First-principles data

Compound; Symmetry; System; Functional; Remark; Result
monoclinic HfO2; P2_1/c, monoclinic; nearest-neighbor Ba_{Hf}–Ba_{Hf} pair, charge -1, spin 1/2, about C1 symmetry, nucleus: Hf with 8 O at 2.12 to 2.32 Å, 2.32 Å from the atom with the most spin; HSE; this charge is never the stable one; "integrated spin magnetization in the atom's Voronoi volume -0.011 electrons; integrated p spin density inside the atomic PAW sphere -0.001 electrons; d-orbital spin population in the atom's PAW sphere -0.010 electrons"
4H-SiC; -; nearest-neighbor Mg_{Si}–Al_{Si} pair, 4H polytype, charge -1, spin 1, on the hexagonal site of Si and the quasi-cubic site of Si, about Cs symmetry, nucleus: C with 3 Si at 1.85 to 1.86 Å and 1 Al at 1.99 Å, 3.01 Å from the atom with the most spin; r2SCAN on HSE06 geometries; -; integrated spin magnetization in the atom's Voronoi volume 0.072 electrons
Si; -; nearest-neighbor Ni_{i}–Zn_{Si} pair, charge 0, spin 1, about C3v symmetry, nucleus: Si with 4 Si at 2.34 to 2.36 Å, 4.92 Å from the atom with the most spin, mean of 3 alike; r2SCAN on HSE06 geometries; the ground state is unsure; integrated spin magnetization in the atom's Voronoi volume 0.025 electrons
HfSiO4; I4_1/amd, tetragonal; nearest-neighbor Ti_{Hf}–P_{Si} pair, charge -1, spin 1, about Cs symmetry, nucleus: P with 4 O at 1.51 to 1.56 Å, part of the defect, 3.17 Å from the atom with the most spin; HSE; -; "integrated spin magnetization in the atom's Voronoi volume 0.003 electrons; integrated p spin density inside the atomic PAW sphere 0.002 electrons"
monoclinic ZrO2; P2_1/c, monoclinic; nearest-neighbor Sc_{Zr}–C_{O} pair, charge +1, spin 1, on the O site with 3 Zr at a mean 2.09 Å, about C1 symmetry, nucleus: Sc with 6 O at 2.03 to 2.22 Å and 1 C at 2.37 Å, part of the defect, 2.37 Å from the atom with the most spin; r2SCAN on HSE06 geometries; -; integrated spin magnetization in the atom's Voronoi volume 0.080 electrons
α-quartz SiO2; P3_221, trigonal; nearest-neighbor Zr_{Si}–C_{Si} pair, charge -1, spin 1/2, about C1 symmetry, nucleus: Si with 4 O at 1.61 to 1.63 Å, 2.57 Å from the atom with the most spin; DD-PBE0 on HSE06 geometries; a lower, rearranged state exists; integrated spin magnetization in the atom's Voronoi volume 0.001 electrons
rutile SnO2; P42/mnm; Au on Sn's site, charge 0, spin 1/2, about C2h symmetry, nucleus: Sn with 6 O at 2.05 to 2.07 Å, 5.73 Å from the atom with the most spin, mean of 4 alike; r2SCAN on HSE06 geometries; -; integrated spin magnetization in the atom's Voronoi volume 0.000 electrons
hexagonal La2O3; P-3m1, trigonal; nearest-neighbor O_{i}–Si_{La} pair, charge 0, spin 1/2, about C1 symmetry, nucleus: Si with 4 O at 1.65 to 1.66 Å, part of the defect, 3.07 Å from the atom with the most spin; DD-PBE0 on HSE06 geometries; this charge is never the stable one; integrated spin magnetization in the atom's Voronoi volume -0.001 electrons